Simulation summary

At the r2SCAN+rVV10 level, a polar Pca2_1 Hf0.5Zr0.5O2(001) slab between the (110) faces of two molybdenum electrodes shorted together (10 cation planes thick, ordered alloy, bcc Mo strained to fit the film, abrupt single-domain model, polarization counted from cubic fluorite, planes counted from the interface that the polarization points away from) (remark: not checked against measurements) shows an out-of-plane polar displacement of cations relative to anions in cation layer 2 of 0.27 Å, an out-of-plane polar displacement of cations relative to anions in cation layer 3 of 0.28 Å, an out-of-plane polar displacement of cations relative to anions in cation layer 4 of 0.28 Å, an out-of-plane polar displacement of cations relative to anions in cation layer 5 of 0.29 Å, an out-of-plane polar displacement of cations relative to anions in cation layer 6 of 0.29 Å and an out-of-plane polar displacement of cations relative to anions in cation layer 7 of 0.29 Å.
At the r2SCAN+rVV10 level, a polar Pca2_1 Hf0.5Zr0.5O2(001) slab between the (110) faces of two tungsten electrodes shorted together (8 cation planes thick, ordered alloy, bcc W strained to fit the film, abrupt single-domain model, polarization counted from cubic fluorite, with 1/2 O added and 1/2 H added for each outermost cation at its top interface, polarized toward the top interface, planes counted from the interface that the polarization points away from) (remark: not checked against measurements) shows an out-of-plane polar displacement of cations relative to anions in cation layer 2 of 0.28 Å, an out-of-plane polar displacement of cations relative to anions in cation layer 3 of 0.29 Å, an out-of-plane polar displacement of cations relative to anions in cation layer 4 of 0.29 Å, an out-of-plane polar displacement of cations relative to anions in cation layer 5 of 0.30 Å, an out-of-plane polar displacement of cations relative to anions in cation layer 6 of 0.29 Å and an out-of-plane polar displacement of cations relative to anions in cation layer 7 of 0.30 Å.
At the r2SCAN+rVV10 level, a metal-ferroelectric-metal stack of (001)-oriented Pca2_1 Hf0.5Zr0.5O2 and Co-terminated CoSi2(001) at zero bias (8 cation planes thick, ordered alloy, fluorite-type CoSi2 strained to fit the film, abrupt single-domain model, polarization counted from cubic fluorite, polarized from bottom to top, with one O moved from the film's outermost layer into the electrode at the top interface, one per 53 Å², neutral cell, planes counted from the interface that the polarization points away from) (remark: not checked against measurements; the electrode is strained by up to 5.1%) shows an out-of-plane polar displacement of cations relative to anions in cation layer 2 of 0.34 Å, an out-of-plane polar displacement of cations relative to anions in cation layer 3 of 0.35 Å, an out-of-plane polar displacement of cations relative to anions in cation layer 4 of 0.35 Å, an out-of-plane polar displacement of cations relative to anions in cation layer 5 of 0.35 Å, an out-of-plane polar displacement of cations relative to anions in cation layer 6 of 0.36 Å and an out-of-plane polar displacement of cations relative to anions in cation layer 7 of 0.38 Å.
According to r2SCAN+rVV10, a short-circuited TiN(111)/Hf0.5Zr0.5O2(001)/TiN(111) capacitor with a polar Pca2_1 film and Ti-terminated electrodes (6 cation planes thick, ordered alloy, rock-salt TiN strained to fit the film, abrupt single-domain model, polarization counted from cubic fluorite, planes counted from the interface that the polarization points away from) (remark: not checked against measurements; the film became distorted at an interface) has an out-of-plane polar displacement of cations relative to anions in cation layer 2 of 0.24 Å, an out-of-plane polar displacement of cations relative to anions in cation layer 3 of 0.25 Å, an out-of-plane polar displacement of cations relative to anions in cation layer 4 of 0.25 Å and an out-of-plane polar displacement of cations relative to anions in cation layer 5 of 0.17 Å.